Calculated properties

r²SCAN run on cubic NiAu7 (space group No. 225), point defect Ag(Au) (next to 10 Au and 2 Ni), substitution level 1/28 finished: substitution energy = -0.13 eV
MACE-MPA-0 (machine-learned potential) run on RuFeIr6 (space group P4/mmm), Ni substituting for Fe, 1 in 4 finished: substitution energy = 0.27 eV
r²SCAN+SOC run on orthorhombic BeZn7Te8 (space group No. 38), point defect Ga(Zn) (site 2 of 4), substitution level 1/14 (remark: doubtful: it includes the strain energy of another functional's geometry) finished: substitution energy = 1.22 eV
GGA-PBEsol run on monoclinic TaSi2C3 (space group No. 8), point defect W(Ta) (site 2 of 2), substitution level 1/6 finished: substitution energy = 0.96 eV
r²SCAN run on rhombohedral BiInMn2O6 (space group No. 146), point defect Sb(Bi), substitution level 1/4 (remark: doubtful) finished: substitution energy = 0.45 eV
WC run on trigonal CrFe3Sb4 (space group No. 164), point defect Bi(Sb) (next to 3 Cr and 3 Fe), substitution level 1/16 (remark: doubtful: it includes the strain energy of another functional's geometry) finished: substitution energy = 0.52 eV
LAK run on CsCl-type NiAl, point defect Pt(Al), substitution level 1/16 (remark: doubtful: it includes the strain energy of another functional's geometry) finished: substitution energy = 0.75 eV
r²SCAN+SOC run on orthorhombic NbVNi (space group No. 38), point defect Ta(V) (site 1 of 3), substitution level 1/12 finished: substitution energy = 0.66 eV
r²SCAN+D3(BJ)-ATM run on ilmenite-type ZnSiO3 (space group No. 148), point defect W(Si), substitution level 1/8 finished: substitution energy = 4.91 eV
SG4 run on In6Ga2As7Sb (space group Cm), Mg substituting for In (site 2 of 6), 1 in 18 (remark: doubtful: it includes the strain energy of another functional's geometry) finished: substitution energy = 0.05 eV
BEEF-vdW run on chalcopyrite ZnSiP2, point defect Co(Zn), substitution level 1/8 finished: substitution energy = 1.03 eV
r²SCAN run on CaLaPdCu (space group F-43m), Lu substituting for La, 1 in 8 (remark: doubtful) finished: substitution energy = -0.07 eV
PBEsol+D3(BJ) run on monoclinic NaLiH2S2 (space group No. 5), point defect As(S), substitution level 1/8 (remark: doubtful: it includes the strain energy of another functional's geometry) finished: substitution energy = 3.20 eV
vdW-DF-cx run on orthorhombic Ni2PO5 (space group No. 70), point defect As(P), substitution level 1/4 (remark: doubtful: it includes the strain energy of another functional's geometry) finished: substitution energy = 4.38 eV
DFT-LDA run on triclinic SrMg2Bi2 (space group No. 2), point defect Ca(Sr), substitution level 1/5 (remark: doubtful: it includes the strain energy of another functional's geometry) finished: substitution energy = 0.38 eV
r²SCAN run on monoclinic MgCd3Hg4Te8 (space group No. 6), point defect Zn(Hg) (site 1 of 4), substitution level 1/8 finished: substitution energy = -0.66 eV
PET-OMAD-S (machine-learned potential) run on monoclinic RuAg2Zn5 (space group No. 12), point defect Ga(Zn) (next to 4 Ru and 8 Zn), substitution level 1/20 finished: substitution energy = -0.14 eV
N12 run on Si (space group Ia-3), Zn substituting for Si, 1 in 64 (remark: doubtful: the cells may differ in a second way, such as a distortion that only some of them made, so their differences needn't come from the stated change) finished: substitution energy = 0.30 eV
HSE run on Ba2NiP (space group R3m), Sr substituting for Ba (site 2 of 2), 1 in 14 finished: substitution energy = 0.02 eV
GAM run on tetragonal YNbSi (space group No. 129), point defect Sc(Nb), substitution level 1/8 (remark: doubtful: it includes the strain energy of another functional's geometry) finished: substitution energy = 0.80 eV
mBEEF run on tetragonal MgYPd2 (space group No. 123), point defect Sn(Mg), substitution level 1/8 (remark: doubtful: it includes the strain energy of another functional's geometry) finished: substitution energy = 0.17 eV
GGA-PBEsol run on cubic CoAsTe (space group No. 198), point defect Se(As), substitution level 1/16 finished: substitution energy = 0.02 eV
r²SCAN+rVV10 run on orthorhombic RuC4O4 (space group No. 72), point defect P(O) (site 1 of 2), substitution level 1/16 finished: substitution energy = 5.10 eV
GGA-PBEsol run on trigonal Nb2WSi3C6 (space group No. 156), point defect As(C) (site 1 of 6), substitution level 1/24 finished: substitution energy = 1.92 eV
optPBE-vdW run on trigonal BiCo2F9 (space group No. 150), point defect Cl(F) (next to 1 Co), substitution level 1/27 (remark: not the ground state; doubtful: it includes the strain energy of another functional's geometry) finished: substitution energy = 2.06 eV
PET-OMat-S (machine-learned potential) run on monoclinic WPt4 (space group No. 12), point defect Cu(Pt), substitution level 1/24 finished: substitution energy = 0.09 eV
r²SCAN run on tetragonal Sc5Pt4Zn (space group No. 123), point defect Pd(Pt) (next to 5 Pt, 8 Sc and 1 Zn), substitution level 1/16 finished: substitution energy = 0.74 eV
GGA-PBEsol run on cubic TaVFe4 (space group No. 216), point defect Mn(Fe), substitution level 1/16 (remark: doubtful) finished: substitution energy = -0.02 eV
r²SCAN+D3(BJ) run on Sr2AgCu3As4 (space group C222), Au substituting for Cu (4-fold site), 1 in 9 finished: substitution energy = -0.11 eV
GGA-PBEsol run on hexagonal VWRh6 (space group No. 187), point defect Ti(V), substitution level 1/6 finished: substitution energy = -1.03 eV
r²SCAN+rVV10 run on tetragonal Mg5RhCu4 (space group No. 123), point defect Li(Mg) (site 2 of 3), substitution level 1/20 finished: substitution energy = 0.34 eV
GGA-PBEsol run on Co7Al (space group Fm-3m), Rh substituting for Co (next to 12 Co), 1 in 28 finished: substitution energy = -0.07 eV